La2(CN2)3 (R-3c) was studied in r2SCAN, where its NN C–N separation equals 1.23 Å and its NN La–N separation equals 2.50 Å.
Within r2SCAN, Ba2Mg4InGa3 (P-4m2) is found to have a number of electrons in occupied 5p states per Ba atom of 6.0, a normalized first moment of the occupied Ba 5p projected density of states about E_F of -13.57 eV, a number of electrons in occupied 5s states per In atom of 1.5, a normalized first moment of the occupied In 5s projected density of states about E_F of -5.20 eV, a number of electrons in occupied 5p states per In atom of 2.8 and a normalized first moment of the occupied In 5p projected density of states about E_F of -1.80 eV.
Within r2SCAN, ScZn4Ga (P6/mmm) is found to have a mean Bader atomic volume of scandium of 11.1 Å³, a mean Bader atomic volume of zinc of 16.5 Å³ and a mean Bader atomic volume of gallium of 18.7 Å³.
Within r2SCAN shifted to the HSE06 gap, Sr3Cu2O4Cl2 (I4/mmm) is found to have a theoretical energy difference ΔE (absorption onset minus band gap) of 0.94 eV, a direct-transition absorption onset at α = 10 × 10⁴ cm⁻¹ of 3.39 eV, a coefficient of direct absorption for 589 nm light of 0.00 per μm and an ideal solar conversion efficiency of a 0.5 micron thick PV cell without phonon-assisted absorption of 1.2 %.
Within r2SCAN, orthorhombic Ti5Nb2Rh (No. 42) is found to have a CIELAB lightness L* of 82, a redness (a*) of -3, a color parameter b* of 4 and a CIELAB chroma C* of 5.
Zr3NbZn2 (Cmmm) was studied in r2SCAN, where its imaginary part of the dielectric constant due to interband transitions at 0.5 eV equals 111, its imaginary part of the dielectric constant due to interband transitions at 0.75 eV equals 66, its imaginary part of the dielectric constant due to interband transitions at 1 eV equals 37, its imaginary part of the dielectric constant due to interband transitions at 1.25 eV equals 27, its imaginary part of the dielectric constant due to interband transitions at 1.5 eV equals 22 and its imaginary part of the dielectric constant due to interband transitions at 2 eV equals 22.
Ag3InF6 (R-3c) was studied in r2SCAN, where its average Bader charge of Ag equals 0.79 e, its average Bader charge of In equals 2.17 e and its average Bader charge of F equals -0.76 e.
K4Al2Nb11O20F (I4/mmm) was studied in r2SCAN shifted to the HSE06 gap, where its static refractive index n(0) equals 2.99, its clamped-ion dielectric permittivity ε(∞) equals 8.96, its n(589 nm) equals 2.82, its birefringence Δn at long wavelengths equals 0.036, its birefringence Δn at 589 nm equals 1.525 and its direct-transition absorption onset at α = 1 × 10⁴ cm⁻¹ equals 1.20 eV.
rhombohedral La2CuFeO6 (No. 148) was studied in r2SCAN+U, where its electron DOS effective mass equals 3.0 m0, its conduction band effective density of states N_c at 300 K equals 1.3e+20 cm^-3, its energy offset of the next same-spin conduction band equals 1.12 eV, its energy separation to the opposite-spin conduction band minimum equals 1.67 eV, its m_h equals 0.58 m0 and its hole DOS mass m_dh equals 1.5 m0.
monoclinic Mg8RuGa2 (No. 12) was studied in r2SCAN, where its ρλ along the worst axis equals 20.1 ×10⁻¹⁶ Ω m².
Mg3PdIn3 (P63/mmc) was studied in r2SCAN, where its magnitude of the In quadrupole coupling constant equals 46.2 MHz and its position of the highest-frequency peak in the indium NQR spectrum equals 7.48 MHz.
Within HSE06, tetragonal Ba3In2O5Se (No. 123) is found to have a theoretical band-gap energy of 1.47 eV.